With HISS, we obtain for an O vacancy in amorphous InGaZnO4 (cooled at 270 K/ps) (168-atom sample no. 4) (remark: a learned potential made the glass; not checked against measurements; corrected for the glass's own relaxation) a migration energy for long-range transport measured from the global-minimum site, charge state +2 of 1.83 eV.

With CCSD(T) with measured sublimation enthalpies, we obtain for the reaction Ru(C2H5)Cp(CO)2(g) + 5 NH3(g) → Ru(s) + C2H4(g) + 5 HCN(g) + 2 CO(g) + 8 H2(g) a ΔH(298 K) of reaction of 9.70 eV.

With transition-state theory on optB88-vdW//r²SCAN+rVV10, we obtain for the reaction [C6H5N]H* + Mo(NMe2)4 → [C6H5N]Mo(NMe2)3* + HNMe2 (Mo(NMe2)4 = tetrakis(dimethylamido)molybdenum) at a full inhibitor layer of aniline (bound by aniline → C6H6N* + ½ H2; 2.6 per nm²), less one molecule per cell, on clean Mo(110) surface (supercell area 1.54 nm², p_gas = 10 Pa) (remark: not checked against measurements; an unconfirmed saddle; its electronic state is in doubt; with estimated vibrations) an activation energy of the reaction from the adsorbed state, from the local Arrhenius slope at 250 °C of 0.21 eV and a log10 of the rate constant from the adsorbed state in s⁻¹ at 250 °C of 7.4.

Calculations on the B step (close-packed, with a triangular microfacet) on the N-ended (111) surface of TiN in Fm-3m (unreconstructed, one layer high, from the vicinal (553) surface with terraces 11.2 Å wide, second lowest-energy edge termination in PBEsol at midway chemical potentials, whose least coordinated atom is N with 2 neighbours, with 0.33 more N atoms per period than the crystal and its terraces would have) with GGA-PBEsol (remark: such dipoles came out smaller than the few measured ones) yield a step-induced dipole moment μ per edge repeat (μ > 0 lowers the work function) of -0.148 D.

With HSE, we obtain for the vacancy-F pair (V_O–F_O) in bixbyite O3Sc2 (minimum-energy configuration at every charge state) (remark: the supercell may bias an open shell's anisotropy; its two charges lie on unlike sites or axes; not checked against measurements) a (0/-1) charge transition level above the VBM at -1.5% hydrostatic volume change of 5.507 eV, a (0/-1) charge transition level above the VBM at +1.5% hydrostatic volume change of 5.392 eV, a defect level (0/-1) above Ev with -2% biaxial strain in the (001) plane, in the energetically preferred orientation of 5.533 eV, a defect level (0/-1) above Ev with +2% biaxial strain in the (001) plane, in the energetically preferred orientation of 5.327 eV, a defect level E(0/-1) − Ev in the most stable orientation, uniaxially stressed along [110] to -1% strain of 5.452 eV and a defect level E(0/-1) − Ev in the most stable orientation, uniaxially stressed along [110] to +1% strain of 5.406 eV.

Calculations on a Ru substitutional on Al (Ru_Al) in ordered In0.125Al0.875N in Cm (atomically ordered alloy, substitution at the 4b Wyckoff site, 4 neighbouring N atoms, average site–N distance 1.90 Å) with DD-RSH-CAM (remark: less sure for a partly filled d or f shell) yield a charge-state transition level (0/1-) referenced to the VBM of 3.35 eV, a charge-state transition level (0/1-) under the CBM of 1.88 eV, a charge-state transition level (1-/2-) referenced to the VBM of 4.76 eV and a charge-state transition level (1-/2-) under the CBM of 0.46 eV.

With ωB97M-V//PBE0-D3(BJ), we obtain for the gas-phase reaction MoO2(Me-amd)2 → MoO2(Me-amd) + Me-amd (Me-amd: N,N'-dimethylacetamidinato) (remark: not checked against measurements; unsure, as CCSD(T) disagrees) a DH_298 (bond dissociation enthalpy) of 266.1 kJ/mol, a Gibbs free energy of reaction at 298 K and 1 bar of 203 kJ/mol, a Gibbs free energy of reaction at 500 K and 1 bar of 159 kJ/mol and a Gibbs free energy of reaction at 700 K and 1 bar of 116 kJ/mol.

Calculations on an Ag interstitial defect (Ag_i) in MoN in Pnma with PBEsol on r²SCAN geometries (remark: not checked against measurements; the perfect host can distort, which makes this less sure; it pushes an atom of N off its site) yield an E_sol(Ag) vs. bulk Ag of 9.41 eV.